At the r2SCAN0 level, triclinic Zr15VO32 (space group P1) shows a volume of 11 Å³ per atom.

According to DFT (PBEsol), the (110) facet of cubic Sc2OsIr (space group Fm-3m) has a work function of 4.3 eV.

At the r2SCAN meta-GGA level, the (211) surface of AgZn2AlSe4 (space group I-4) shows a surface energy of 0.5 J/m².

At the r2SCAN+rVV10 level, monoclinic InAsTe3 (space group Cm) shows a volume of 30 Å³ per atom.

At the r2SCAN meta-GGA level, CaPtCd2 (space group Cmcm) shows a volume of 22 Å³ per atom.

At the r2SCAN meta-GGA level, orthorhombic NbVCo (space group Amm2) shows a volume of 14 Å³ per atom.

According to r2SCAN+rVV10, a neutral Se vacancy in CsHg4Ga5Se12 (space group P1) has a change of the net moment by a vacancy of 0.00 μB.

According to r2SCAN meta-GGA, triclinic ordered Ba0.5Ca0.5O2 (space group P-1) (remark: without LO-TO splitting) has a top optical phonon of 916 cm⁻¹.

At the r2SCAN+rVV10 level, the neutral Cd vacancy (V_Cd) in tetragonal ordered Cd0.8Zn0.2S (space group I-4) (Cd-rich) shows a defect formation energy of 4.3 eV.

At the HSE06, as a correction to r2SCAN level, the (20-1) facet of monoclinic La2CrO6 (space group C2/c) shows an electron affinity by HSE06 of 3.84 eV and an ionisation energy by HSE06 of 7.38 eV.

According to r2SCAN+rVV10, BaHfN2 (space group P4/nmm) has a shear modulus of 45 GPa and a Young's modulus of 120 GPa.

According to r2SCAN meta-GGA, triclinic In3Al8BP12 (space group P1) has an energy of formation of -0.6 eV per atom.

According to NEVPT2, tetragonal dizinc titanate (space group P4_322) has an energy of Ni²⁺'s ³T2 band of 1.171 eV, an energy of Ni²⁺'s ³T1(F) band of 1.97 eV and an energy of Ni²⁺'s ³T1(P) band of 3.53 eV.

According to r2SCAN meta-GGA, the N interstitial (N_i) in orthorhombic SrHgCd2 (space group Cmcm) has a binding energy of one added N atom of -0.70 eV, a volume that one added N atom takes up of 11.3 Å³ and a change of the cell's net moment with one N atom added of 0.00 μB.

According to r2SCANh, monoclinic Tl8Ti8W7SeO40F8 (space group C2) has an energy of formation of -2.5 eV per atom.

At the HSE06 hybrid DFT level, hexagonal Bi2Ge2Te5 (space group P-3m1) shows a calculated band gap of 1.0 eV.

According to r2SCAN+rVV10, CaHf3N4 (space group I4/mmm) has a density of 10.99 g/cm³, an energy above competing phases of 71 meV/atom, a cohesive energy of 7.07 eV/atom and a states at Fermi level of 0.21 per eV per atom.

According to r2SCAN meta-GGA, the (001) facet of tetragonal Gd2RuGa4Sn2 (space group I4/mmm) (remark: on (001), next to Gd and Sn) has a barrier to splitting gaseous H2 in r2SCAN of 0.97 eV, a barrier to splitting adsorbed H2 in r2SCAN of 1.08 eV, a transition-state energy for splitting H2 in r2SCAN of 0.97 eV and an energy of H2's fragments side by side in r2SCAN of 0.87 eV.

At the r2SCAN meta-GGA level, Zr3Zn3N (space group Fd-3m) (element: Zn) shows a mean binding energy of the Zn of 1.77 eV, a mean voltage for removing all the Zn of 0.89 V, a swelling with the Zn, against the emptied crystal of 4.5 % and an energy above rivals with all the Zn removed of 881 meV per atom.

At the r2SCAN meta-GGA level, the (110) facet of tetragonal Nb3Tc (space group P4/mmm) (remark: on (110), next to Nb) shows a barrier to splitting adsorbed N2 in r2SCAN of 0.93 eV, an energy of N2's fragments side by side in r2SCAN of -2.90 eV and a transition-state energy for splitting N2 in r2SCAN of -2.414 eV.

At the r2SCAN meta-GGA level, the (001) facet of tetragonal Hf2TiSi2 (space group P4/mbm) (remark: on the Hf side of (001), nearest to Hf) shows a barrier to splitting adsorbed H2O in r2SCAN of 0.18 eV and a transition-state energy for splitting H2O in r2SCAN of -0.907 eV.

At the r2SCAN meta-GGA level, the (111) facet of cubic TlCu3S3 (space group Pm-3n) shows a work function of 5.2 eV.

According to r2SCAN meta-GGA, orthorhombic ZnMo2O4 (space group Ima2) has a net moment of 0.0 μB per atom.

At the r2SCAN+rVV10 level, monoclinic Mg2O(SO4) (space group C2/m) shows an energy of formation of -2.3 eV per atom.